Simulation summary

monoclinic HfO₂, gold interstitial defect, net spin 0 μB at charge +3 and 1 μB at charge +2 / r²SCAN (remark: one charge is never the lowest (negative U); from an extrapolated curve; such barriers missed their lab check, and real ones can be far lower) / classical capture barrier from the configuration-coordinate curves (electron capture at charge +3): 0.68 eV
β-Si₃N₄, substitutional iridium on the silicon site, net spin 0 μB at charge +1 and 1 μB at charge 0 / DD-r2SCAN (remark: such barriers missed their lab check, and real ones can be far lower) / classical capture barrier from the configuration-coordinate curves (hole capture at charge 0): 0.64 eV / Marcus capture barrier (hole capture at charge 0): 0.50 eV
diamond-cubic Ge, substitutional platinum, net spin 1 μB at charge -1 and 0 μB at charge -2 / DD-r2SCAN (remark: the spin is unsure; the carrier changes its orbital on the way; such barriers missed their lab check, and real ones can be far lower) / classical capture barrier from the configuration-coordinate curves (electron capture at charge -1): 0.01 eV / Marcus capture barrier (electron capture at charge -1): 0.01 eV / Marcus capture barrier (hole capture at charge -2): 0.92 eV
InGaZnO4 (P2/m), Sn on In's site next to a vacancy of O, with its cations ordered, on the In site with 6 O neighbours at a mean 2.19 Å and the O site with 1 Ga + 3 In neighbours at a mean 2.15 Å, net spin 0 μB at charge +3 and 1 μB at charge +2, in a metastable form at charge +2 / HISS (remark: one charge is never the lowest (negative U); the pair isn't bound at some charges; one vibration describes it poorly; such barriers missed their lab check, and real ones can be far lower) / classical capture barrier from the configuration-coordinate curves (hole capture at charge +2): 1.24 eV
α-quartz SiO₂ (P3₂21), oxygen self-interstitial, net spin 1 μB at charge -1 and 0 μB at charge -2, in a metastable form at charge -1 / DD-r2SCAN (remark: such barriers missed their lab check, and real ones can be far lower) / classical capture barrier from the configuration-coordinate curves (electron capture at charge -1): 0.40 eV / Marcus capture barrier (electron capture at charge -1): 0.54 eV / Marcus capture barrier (hole capture at charge -2): 1.81 eV
alpha-GaN, substitutional fluorine on the nitrogen site, net spin 0 μB at charge +2 and 1 μB at charge +1 / DD-r2SCAN (remark: one charge is never the lowest (negative U); one vibration describes it poorly; such barriers missed their lab check, and real ones can be far lower) / classical capture barrier from the configuration-coordinate curves (hole capture at charge +1): 0.91 eV
diamond cubic Si (Fd-3m), Ga on Si's site next to Pt on Si's site, net spin 0 μB at charge +1 and 1 μB at charge 0 / HSE06 (remark: from an extrapolated curve; such barriers missed their lab check, and real ones can be far lower) / classical capture barrier from the configuration-coordinate curves (electron capture at charge +1): 0.64 eV / classical capture barrier from the configuration-coordinate curves (hole capture at charge 0): 0.22 eV
4H-SiC, substitutional fluorine on the carbon site paired with a silicon monovacancy, on the hexagonal site of Si and the quasi-cubic site of C, net spin 2 μB at charge +1 and 1 μB at charge 0, in a metastable form at charge 0 / DD-r2SCAN (remark: from an extrapolated curve; such barriers missed their lab check, and real ones can be far lower) / classical capture barrier from the configuration-coordinate curves (electron capture at charge +1): 0.82 eV
corundum (Al₂O₃), aluminum monovacancy, net spin 2 μB at charge +1 and 3 μB at charge 0, in a metastable form at charge +1 / HSE06 (remark: may be a broken-symmetry spin state; the spin is unsure; such barriers missed their lab check, and real ones can be far lower) / classical capture barrier from the configuration-coordinate curves (hole capture at charge 0): 0.01 eV / Marcus capture barrier (hole capture at charge 0): 0.00 eV
monoclinic Ga₂O₃, carbon interstitial defect, net spin 0 μB at charge 0 and 1 μB at charge -1, in a metastable form at charge 0 / HISS (remark: a lower electronic state was found; one vibration describes it poorly; such barriers missed their lab check, and real ones can be far lower) / classical capture barrier from the configuration-coordinate curves (electron capture at charge 0): 1.89 eV
zinc-blende GaAs (F-43m), P on Ga's site, net spin 1 μB at charge +1 and 0 μB at charge 0, in a metastable form at charge 0 / r²SCAN (remark: the same atoms are lower as another defect; such barriers missed their lab check, and real ones can be far lower) / classical capture barrier from the configuration-coordinate curves (electron capture at charge +1): 0.03 eV / Marcus capture barrier (electron capture at charge +1): 0.02 eV / classical capture barrier from the configuration-coordinate curves (hole capture at charge 0): 0.83 eV / Marcus capture barrier (hole capture at charge 0): 0.78 eV
monoclinic ZrO2 (P21/c), Cr on Zr's site, net spin 3 μB at charge -1 and 4 μB at charge -2 / HSE06 (remark: one vibration describes it poorly; such barriers missed their lab check, and real ones can be far lower) / classical capture barrier from the configuration-coordinate curves (electron capture at charge -1): 0.05 eV / Marcus capture barrier (electron capture at charge -1): 0.09 eV